First-principles data

| crystal | system | functional | remark | thermodynamic energy threshold E_thr at 0 K [eV] |
|---|---|---|---|---|
| the gas-phase dissociative ionization e⁻ + SnMe(OH) → SnMe + OH⁺ + 2 e⁻ | - | CCSD(T)//ωB97X-D3(BJ) | not checked against measurements | 16.90 |
| gas-phase dissociative electron attachment e⁻ + ZrCl3(SMe) → ZrCl3 + SMe⁻ | - | r²SCAN-D4//ωB97X-D3(BJ) | not checked against measurements | 1.84 |
| IrBr(CO)₂⁻ formation from gaseous IrBr(CO)₃ by electron-induced dipolar dissociation with loss of CO⁺ | - | r²SCAN-D4//ωB97X-D3(BJ) | not checked against measurements | 13.23 |
| gas-phase dissociative ionization e⁻ + SiMe2I → SiMeI + CH3⁺ + 2 e⁻ | - | PBE0-D3(BJ)//ωB97X-D3(BJ) | not checked against measurements | 12.54 |
| appearance of I⁺ from gaseous InHI under electron impact (co-products: InH + 2 e⁻) | - | r²SCAN-D4//ωB97X-D3(BJ) | not checked against measurements | 12.23 |
| gas-phase dissociative electron attachment e⁻ + Sb(SiMe3)2 → Sb(SiMe3) + SiMe3⁻ | - | B2GP-PLYP-D3(BJ)//ωB97X-D3(BJ) | not checked against measurements | 1.77 |
| the gas-phase dissociative electron attachment e⁻ + CHFClI → CHClI⁻ + F | - | r²SCAN-D4//ωB97X-D3(BJ) | not checked against measurements | 2.88 |
| the gas-phase dissociative ionization e⁻ + SiH2(OMe2) → SiH2 + Me2O⁺ + 2 e⁻ | - | B2GP-PLYP-D3(BJ)//ωB97X-D3(BJ) | not checked against measurements | 10.67 |
| the gas-phase ion-pair formation e⁻ + InMe2(OH) → InMe2⁺ + OH⁻ + e⁻ | - | r²SCAN-D4//ωB97X-D3(BJ) | not checked against measurements | 8.13 |
| gas-phase dissociative ionization e⁻ + Ru(dmae)2 → Ru(dmae) + dmae⁺ (rearranged) + 2 e⁻ | dmae: 2-dimethylaminoethoxo | r²SCAN-D4//ωB97X-D3(BJ) | not checked against measurements; a ground state's spin is unsure | 10.12 |
| dissociative ionization of gaseous CF₃CN by electron impact to give CF₃ + CN⁺ + 2 e⁻ | parent molecule: trifluoroacetonitrile | B2GP-PLYP-D3(BJ)//ωB97X-D3(BJ) | this method's mean absolute error is over its lab check's limit | 18.92 |
| gas-phase dissociative electron attachment e⁻ + InH2(hmds) → InH(hmds) + H⁻ | hmds: bis(trimethylsilyl)amido | ωB97M-V//ωB97X-D3(BJ) | not checked against measurements | 2.23 |
| gas-phase ion-pair formation e⁻ + BH2Et → BH2⁻ + C2H5⁺ + e⁻ | - | ωB97M-V//ωB97X-D3(BJ) | not checked against measurements; a ground state's spin is unsure | 12.13 |
| gas-phase DEA pathway of CoO(OH)₂ with CoO(OH)⁻ as the ionic fragment and OH as the neutral fragment | - | CCSD(T)//ωB97X-D3(BJ) | not checked against measurements; some of this molecule's thresholds have a large triples correction | 0.06 |
| gas-phase dissociative electron attachment e⁻ + AlH2(SiMe3) → AlH(SiMe3)⁻ + H | - | B2GP-PLYP-D3(BJ)//ωB97X-D3(BJ) | not checked against measurements | 2.27 |
| the gas-phase dissociative ionization e⁻ + Hf(NMe2)2(OH) → Hf(NMe2)2⁺ + OH + 2 e⁻ | - | ωB97M-V//ωB97X-D3(BJ) | not checked against measurements | 11.23 |
| gas-phase dissociative electron attachment e⁻ + Co(allyl)(CO)2 → Co(CO)2 + allyl⁻ | - | B2GP-PLYP-D3(BJ)//ωB97X-D3(BJ) | not checked against measurements; spin-contaminated | 2.44 |
| gas-phase dissociative electron attachment e⁻ + MgMe2 → MgMe + CH3⁻ | - | B2GP-PLYP-D3(BJ)//ωB97X-D3(BJ) | not checked against measurements | 2.69 |
| gas-phase ion-pair formation e⁻ + PH2Et → PH2⁻ + C2H5⁺ + e⁻ | - | CCSD(T)//ωB97X-D3(BJ) | not checked against measurements | 9.79 |
| appearance of I⁺ from gaseous CFClI under electron impact (co-products: CFCl + 2 e⁻) | - | PBE0-D3(BJ)//ωB97X-D3(BJ) | not checked against measurements | 11.89 |
| the gas-phase dissociative ionization e⁻ + RhHF2 → RhF2⁺ + H + 2 e⁻ | - | ωB97M-V//ωB97X-D3(BJ) | not checked against measurements | 12.77 |
| gas-phase dissociative electron attachment e⁻ + Ni(EtCp)(OH) → Ni(OH)⁻ + EtCp | - | B2GP-PLYP-D3(BJ)//ωB97X-D3(BJ) | not checked against measurements; a ground state's spin is unsure | 2.62 |
| the gas-phase dissociative ionization e⁻ + TaBr5 → TaBr4⁺ + Br + 2 e⁻ | - | r²SCAN-D4//ωB97X-D3(BJ) | not checked against measurements | 9.76 |
| gas-phase dissociative ionization e⁻ + Cu(nacnac)(NH3) → Cu(nacnac)⁺ + NH3 + 2 e⁻ | nacnac: N,N'-dimethyl-2,4-pentanediiminato | PBE0-D3(BJ)//ωB97X-D3(BJ) | not checked against measurements | 7.36 |
| the gas-phase ion-pair formation e⁻ + SiH2(OH)2 → SiH2(OH)⁺ + OH⁻ + e⁻ | - | ωB97M-V//ωB97X-D3(BJ) | not checked against measurements | 11.09 |
| gas-phase DEA process e⁻ + Al(OSiH₃) → Al + SiH₃O⁻ | - | r²SCAN-D4//ωB97X-D3(BJ) | not checked against measurements | 2.60 |
| S-loss channel forming GeS⁻ in DEA to gaseous GeS₂ | - | CCSD(T)//ωB97X-D3(BJ) | not checked against measurements | 2.02 |
| gas-phase dissociative ionization e⁻ + SiH2(iBu) → SiH2⁺ + iBu + 2 e⁻ | - | B2GP-PLYP-D3(BJ)//ωB97X-D3(BJ) | not checked against measurements | 11.57 |
| H-loss channel forming TaCl₂⁻ in DEA to gaseous TaHCl₂ | - | CCSD(T)//ωB97X-D3(BJ) | not checked against measurements; a ground state's spin is unsure | 1.43 |
| the gas-phase dissociative ionization e⁻ + Mo(C6H6)(CO)3 → Mo(CO)3 + C6H6⁺ + 2 e⁻ | - | r²SCAN-D4//ωB97X-D3(BJ) | not checked against measurements | 11.51 |
| gas-phase negative ion formation via e⁻ + SnH(NH₂)₂ → Sn(NH₂)₂ + H⁻ | - | CCSD(T)//ωB97X-D3(BJ) | not checked against measurements | 0.29 |
| gas-phase dissociative electron attachment e⁻ + MnCp(NH2) → MnCp⁻ + NH2 | - | ωB97M-V//ωB97X-D3(BJ) | not checked against measurements | 2.63 |